DFT results

| Formula | Space group | System | Method | Remark | Result |
|---|---|---|---|---|---|
| B-Ta2O5 | - | C substitutional on O, site 8f (2 Ta, ⟨d⟩ = 1.92 Å), chemical potentials of the pure elements | rev-vdW-DF2 with HSE06 band edges | an unsure finite-size correction; not checked against measurements | defect formation energy E^f for a mid-gap Fermi level 4.86 eV; favoured charge state with the Fermi energy at the middle of the band gap 6 e |
| polar orthorhombic (Pca21) ZrO2 with Ba on 3.12% of the cation sites and compensating vacancies on 1.56% of the O sites | - | (111) film at +3% biaxial strain, one quasi-random Zr31BaO63 cell | r2SCAN+rVV10 | - | Ba effective coordination number 7.0; mean Ba bond length 2.619 Å; Zr effective coordination number 6.3; mean Zr bond length 2.148 Å; O effective coordination number 3.2; mean O bond length 2.150 Å |
| *CH3CH(CH3)NCHCHNC(CH3)CH3 → *CH3CH(CH3)NCHCHNC(CH2)CH3 + *H on the Al/Ni-terminated NiAl(110) facet | - | - | optB88-vdW//rev-vdW-DF2 | the same calculation in rev-vdW-DF2 missed its lab check | activation energy from the adsorbed reactant 0.89 eV |
| interstitial hydrogen in amorphous indium gallium zinc oxide (In:Ga:Zn = 4:2:3) | - | average over sites | DD-PBE0 | a learned potential made the glass; not checked against measurements | lowest single-hop oxygen-to-oxygen proton migration barrier, charge +1 0.68 eV |
| the reaction Al(CH3)2Cl* → Al(CH3)Cl* + CH3* on Ni(111) | - | - | rev-vdW-DF2 | this method puts whole depositions too far uphill; a bond is so stretched that an adsorbate may be little more than its pieces; a pose with a barely broken bond is lower | reaction energy for separately adsorbed reactants and products -0.46 eV |
| the aqueous equilibrium [Cu(NH3)2(H2O)4]²⁺ + NH3 ⇌ [Cu(NH3)3(H2O)2]²⁺ + 2 H2O | - | - | PBE0-D3(BJ)/SMD//B3LYP-D4 with no outer waters | the same calculation in ωB97M-V/SMD missed its lab check; the method's mean absolute error on like measurements is 8.8 log units | log K for binding at 25 °C 7.0 |
| dissociative electron attachment to gas-phase CBrI3 yielding I⁻ and CBrI2 | - | - | ωB97M-V//ωB97X-D3(BJ) | not checked against measurements | thermodynamic threshold energy at 0 K -1.36 eV |
| *CH2CHCHO + *O → *CHCHCHO + *OH on Cu(111) | - | - | RPBE//rev-vdW-DF2 | - | activation barrier with respect to the separately adsorbed reactants 0.94 eV |
| alpha-quartz SiO2 | P3221 | Ge on Si's site next to a vacancy of O, charge +1, spin 1/2, about C1 symmetry, nucleus: Si with 4 O at 1.58 to 1.81 Å, part of the defect, 4.37 Å from the atom with the most spin | hybrid DFT (HSE06) | this charge is never the stable one; the isotropic part lacks core polarization | weakest principal silicon-29 hyperfine coupling -0.36 MHz; median-magnitude eigenvalue of A(²⁹Si) 0.41 MHz; largest-magnitude principal component of A(²⁹Si) 0.41 MHz |
| surface-bound Ir(CO) on IrSi (011) in the b < a < c axis setting, Si-terminated | - | - | rev-vdW-DF2 | - | shortest Ir–Si bond length between adsorbate and surface 2.29 Å; shortest bond from adsorbate Ir to surface Ir 2.68 Å; intra-adsorbate Ir–C bond length 1.86 Å; intra-adsorbate C–O bond length 1.16 Å |
| amorphous In-Ga mixed oxide with a molar In-to-Ga ratio of 3:1 | - | In atom (bonded to 5 O; 3.46 Å from the defect) at interstitial H (charge +1; as a hydroxyl; nearest metals Ga at 2.5 Å, In at 2.7 Å, Ga at 2.9 Å, Ga at 3.2 Å and In at 3.2 Å) | HSE06 on r2SCAN geometries | such values missed their lab check, which had only other elements; a learned potential made the glass | ¹¹⁵In C_Q 318 MHz |
| bare RuAl(110) | - | surface Ru atom (bonded to H, 6 Al and 4 Ru, and to Si of the adsorbate; 0.1 Å above the adsorbate-free surface's top heavy atom; one of 2 alike) beside reacted SiH3(NEt2) (split into C4H11NSi (on Al and Ru) and 2 × H (on Ru)), coverage 1.00 per nm² | r2SCAN+rVV10 | other products may be lower | bond distance R(Ru–H) 1.76 Å; Ru-Al bond length (min) 2.56 Å; distance from Ru to its farthest bonded Al neighbor 2.66 Å; shortest Ru–Ru bond 2.93 Å; d_max(Ru–Ru) 3.04 Å; interatomic distance of the Ru-Si bond (substrate to adsorbate) 2.35 Å |
| gas-phase dissociation HfCp2Br⁻ → HfCpBr + Cp⁻ | - | - | ωB97M-V//ωB97X-D3(BJ) | not checked against measurements; a ground state's spin is unsure; spin-contaminated | dissociation energy D_0 3.24 eV |
| the aqueous cleavage of the Zn-O bond of Zn(OH)(H2O)2-OZn(OH)(H2O)2 (a cluster model of an oxide of In, Ga, Zn or Sn, such as IGZO or ITO) by H2PO4⁻ | - | 3 further explicit waters, etchant at 1 mol/L, an alternative to the lowest path found, a path on which the metal first binds the new group | PBE0-D3(BJ)/SMD//B3LYP-D4 | this method missed its lab check; the metal has fewer neighbors than in many solids, so may react far more easily than its film; the metal may hold too few waters; ωB97M-V's barriers on metals are below measured ones; forms with a further bridge, which can be much lower, were left out | maximum Gibbs energy rise from the reactants or any minimum to a later transition state at 25 °C 26.1 kJ mol⁻¹ |
| wurtzite AlN | P63mc | Be on Al's site next to a vacancy of Al, net spin 0 μB at charge -2 and 1 μB at charge -3 | DD-r2SCAN | the spin is unsure; may be a broken-symmetry spin state; the pair isn't bound at some charges | ΔQ (-2/-3) 1.31 amu^½ Å; ΔR_max between charge states -2 and -3 0.13 Å |
| the gas-phase dissociative electron attachment e⁻ + HfClBr → HfCl⁻ + Br | - | - | PBE0-D3(BJ)//ωB97X-D3(BJ) | not checked against measurements | thermodynamic threshold energy at 0 K 4.08 eV |
| gas-phase dissociative ionization e⁻ + EtCp → C7H8⁺ (SMILES CCC1=CC=C[C]1) + H + 2 e⁻ | - | parent molecule: ethylcyclopentadienyl radical | PBE0-D3(BJ)//ωB97X-D3(BJ) | not checked against measurements; a ground state's spin is unsure | thermodynamic threshold energy at 0 K 12.70 eV |
| monoclinic HfO2 | P2_1/c | complex of a Hf-site vacancy and a Si substitutional on Hf, ground-state configuration in each charge state | DD-r2SCAN | the supercell may bias an open shell's anisotropy; not checked against measurements | formation energy shift per percent of tensile biaxial (001) strain, q = -3, at EF = EV -136 meV/%; strain coefficient of the formation energy for uniaxial stress along [100], tension positive, charge state q = -3, EF = VBM -168 meV/% |
| amorphous Al2O3 with 7.2 OH per nm² | - | reaction O-H* + SiHCl3 → O-SiHCl2* + HCl, 1.11 nm² cell, gas at 10 Pa | transition-state theory on ωB97M-V//r2SCAN+rVV10 | r2SCAN+rVV10 missed its lab check on sticking probabilities; one patch of a glass that a learned potential made; other bonds change too; the slab has a lower form | log10(k_rev/s⁻¹) at 250 °C 5.8; lg of the reactive collision probability at the surface at 250 °C 0.0 |
| Si3N4 on polar Al0.25Ga0.75N surfaces | - | N atom (bonded to 3 Si at 1.73 to 1.86 Å; 3.0 Å from the defect's centre; 3.9 Å into the amorphous Si3N4 from the interface at the N face (000-1) of Al0.25Ga0.75N) at an N vacancy (charge +3; 1.8 Å into the amorphous Si3N4 from the interface at the N face (000-1) of Al0.25Ga0.75N) in a stack | r2SCAN ΔSCF on HSE06 geometries | atoms' shifts narrowly missed their lab check; one small model of the interface; includes this model's interface dipole | N 1s BE shift (reference: mean line position inside defect-free Al0.25Ga0.75N) 1.56 eV |
| CaPd5 | P6/mmm | relaxed using the r2SCAN functional | r2SCAN with spin–orbit coupling | - | G/A (ballistic) across (0001) 0.890 ×10¹⁵ S/m²; G/A (ballistic) across (10-10) 0.605 ×10¹⁵ S/m²; G/A (ballistic) across (11-20) 0.617 ×10¹⁵ S/m²; G/A (ballistic) across (10-11) 0.848 ×10¹⁵ S/m² |
| In-doped rocksalt GaN with 8.33% of the cation sites substituted | - | fully relaxed, single Ga44In4N48 SQS | DFT (LDA) | not checked against measurements | cell length a 4.224 Å |
| one H2 molecule on free-standing monolayer 1H-WS2 with one S vacancy in the upper face | - | - | rev-vdW-DF2 on r2SCAN+rVV10 geometries | r2SCAN+rVV10 missed its lab check on the few such cases measured; one such state, which may not be the lowest | energy relative to the free gas (dissociated and chemisorbed) -0.24 eV |
| InAl7N8 | Cm | Au substitutional on Al, chemically ordered alloy, 4b site, 4 N neighbors, mean bond length 1.90 Å | hybrid DFT (HSE06) | - | lowest value of q among the stable charge states -2 e |
| bcc Fe | Im-3m | Sb substitutional | DFT-PBEsol | the same calculation in RPBE missed its lab check | principal value of the isotropic elastic dipole tensor, P (positive = expansive) 12.6 eV |
| a rearranged form of fluorinated wurtzite ZnO(10-10), with F, after adsorbing 3.0 HF per nm² | - | 1.34 nm² cell | r2SCAN+rVV10 | a rebuilt layer, which a real surface needn't reach | mean Bader charge of added H bonded to 1 O 0.61 e; average H-O distance for added H with 1 bonded O neighbors 0.971 Å |
| the aqueous cleavage of the Si-O bond of SiF3-OSiH3 (a cluster model of SiO2) by water (helped by ethylenediamine) | - | 3 further explicit waters, etchant at 1 mol/L, associative path | r2SCAN-D4/SMD//B3LYP-D4 | this method missed its lab check; no saddle was found, so a constrained structure stands in for it; in ωB97M-V/SMD it lies below a neighboring minimum, so is no barrier from that side | ΔG‡(TS1) vs. separated reactants (Si–O formation + H transfer, 25 °C) 26.0 kJ mol⁻¹ |
| fluorinated β-Ga2O3(010), with 11.6 F per nm² | - | ligand transfer F* + SiCl4 → Cl* + SiFCl3, which hands Cl to a top Ga atom (originally bonded to 3 F and 2 O; already with 2 Cl in place of as many F), 1.37 nm² cell | HSE06-D3(BJ)//r2SCAN+rVV10 | not checked against measurements; the surface is metastable, as it has a lower form | adsorption energy before reaction (negative if bound) -0.65 eV |
| gas-phase electron-impact dissociative ionization Ru(CO)(PF3) + e⁻ → PF3⁺ + Ru(CO) + 2e⁻ | - | - | B2GP-PLYP-D3(BJ)//ωB97X-D3(BJ) | not checked against measurements; a ground state's spin is unsure | thermodynamic threshold energy at 0 K 13.25 eV |
| wurtzite GaN with Er on 50% of the cation sites | - | stress-free, one quasi-random Ga24Er24N48 cell, single domain | hybrid DFT (HSE06) | the same calculation in r2SCAN+rVV10 missed its lab check | d33,f (clamped film, along c) 14.34 pm/V |
| hexagonal La2O3 | P-3m1 | interstitial H next to interstitial O, charge 0, spin 1/2, about Cs symmetry, nucleus: O with 4 La at 2.35 to 2.50 Å, 2.7 Å from the atom with the most spin | r2SCAN on HSE06 geometries | this charge is never the stable one; in a test radical the isotropic part was over 25% off the all-electron value | a_iso(¹⁷O) -3.42 MHz; anisotropic ¹⁷O hyperfine coupling constant b (A∥ = a + 2b) -3.40 MHz |
| unsupported (010) nanosheet comprising 4 cationic layers of orthorhombic Pca21-ZrO2 | - | polar axis [001], H2O-covered surfaces (2 H2O/27 Å² each) | PBEsol on r2SCAN+rVV10 geometries | not checked against measurements; it may have no barrier to the lower form; only metastable | excess energy over the bulk monoclinic (P21/c) polymorph and free H2O molecules at 0 K -21.6 meV per cation |